Simulation summary

HSE06 predicts that Pd2Te3 (R-3, no. 148) has a DOS within ~0.2 eV of EF of 0.474 states/eV per atom.

evGW0@r2SCAN predicts that a neutral B-on-Ga antisite (BGa) (site 1 of 2) in GaBP2 (P3m1, no. 156) (32 atoms/cell) has a computed maximum bandgap in the neighbourhood of the Fermi energy of 1.119 eV and a computed HOMO-LUMO gap of 1.119 eV.

vdW-DF2 gives a Sn atom occupying a Nb lattice site (SnNb) in WC-type NbN (P-6m2, no. 187) (1 out of 18) a DOS within ~0.4 eV of EF of 0.278 states/eV per atom.

MACE-MPA-0 (machine-learned potential) gives PdNiSn2(11-20) surface (P-3m1, no. 164) (8.0 Å thick film) a surface energy σ of 0.96 J/m2.

HSE06 predicts that a (001) surface slab of Fe2Pd6Ag (ca. 8 Å thick, in the ordered crystal's own setting, outermost Fe sites occupied by Mn) has a magnetic moment per atom of 1.14 μB per atom.

r2SCAN+D3(BJ) gives a S atom occupying a Se lattice site (SSe) (next to 1 Bi and 2 Sb) in Bi3Sb3Se2Te7 (Cm, no. 8) (1 out of 6) an energy of substitution of 0.03 eV.

r²SCAN gives a Sb atom occupying an As lattice site (SbAs) (next to 2 Ga and 2 In) in InGa3PAs3 (P1, no. 1) (1 out of 12) an energy of substitution of 0.86 eV.

HSE06 gives P substituting for O (site 2 of 2) in Li2MnTeO6 (R3) (8.33% P) (remark: doubtful) a computed maximum bandgap in the neighbourhood of the Fermi energy of 0.489 eV.

HSE06 gives a Cl atom occupying an O lattice site (ClO) in LaOH (R-3m, no. 166) (1 out of 8) a computed maximum bandgap in the neighbourhood of the Fermi energy of 2.537 eV, a computed HOMO-LUMO gap of 1.018 eV, a total spin magnetic moment of the cell of 1 μ_B and a largest on-site spin moment of 0.051 μ_B.

HSE06 gives the (010) surface of Y6Zn5Al (Cmmm) (7.5 Å film) an electron work function of 3.64 eV.

PBEsol+DMFT gives CaIrFeGe2 (I-4m2, no. 119) a maximum PM-phase persistent d-shell moment of 1.366 μ_B and a maximum instantaneous local moment of a d shell of 2.107 μ_B.

HSE06 predicts that a neutral Sn-on-Hf antisite (SnHf) in HfNi6Sn (P4/mmm, no. 123) (32 atoms/cell) has a DOS within ~0.4 eV of EF of 0.264 states/eV per atom.

r²SCAN predicts that a Sn atom occupying an Al lattice site (SnAl) (site 2 of 2) in In3AlN4 (P3m1, no. 156) (doped with 25% tin) (remark: doubtful) has a total spin magnetic moment of the cell of 0.115 μ_B and a largest on-site spin moment of 0.024 μ_B.

HISS predicts that the (001) face of lisiguangite (CuPtBiS3) (12.5 Å thick film) has a computed VBM–CBM gap of 1.87 eV.

GGA-PBEsol predicts that a neutral Si-on-Ti antisite (Si_Ti) (site 1 of 2) in Ti2VSi3 (Amm2, no. 38) (36-atom simulation cell, with respect to the elemental phases) has a formation energy E_f of 0.64 eV.

GGA-PBEsol predicts that a neutral Ni-on-Co antisite (NiCo) in NbCo4Ni (F-43m, no. 216) (24-atom simulation cell, with respect to the elemental phases) has a formation energy E_f of -0.14 eV.

optB88-vdW predicts that an Y atom occupying a Sn lattice site (YSn) in delta-AuSn (doped with 12.5% yttrium) has a DOS within ~0.4 eV of EF of 0.395 states/eV per atom.

r²SCAN predicts that a neutral Ge-on-W antisite (GeW) (next to 3 Ge and 7 Si) in W3GeSi5 (Fmm2, no. 42) (27 atoms/cell) has a mean radial shift ⟨Δr⟩ of the defect's first neighbours (negative if inward) of 0.056 Å and a maximum host-atom displacement of 0.084 Å.

r²SCAN predicts that a (010) surface slab of Mg2BN2Br (approximately 10 Å thick, with Al on the outermost B sites) has an ionisation energy of 5.09 eV.

HISS predicts that a Mo atom occupying a Fe lattice site (MoFe) in rhombohedral BiFeO3 (R3c, no. 161) (1 out of 6) has a computed HOMO-LUMO gap of 2.336 eV, a total spin magnetic moment of the cell of 2 μ_B and a largest on-site spin moment of 4.146 μ_B.

GGA-PBEsol gives Rb2SnZn2Te4(010) surface (C2/m, no. 12) (4.4 Å thick film) an electron affinity of 2.91 eV.

HSE06 predicts that the (100) surface of Pb2SeTe (Pmmn) (17.7 Å film) has an electron affinity of 3.82 eV.

HSE06 gives Li2RaGeSe4(100) surface (I-42m, no. 121) (7.0 Å thick film) a computed VBM–CBM gap of 3.07 eV.

r²SCAN gives AgCuNiSn(010) surface (P2_1/m, no. 11) (8.6 Å thick film) an electron work function of 4.60 eV.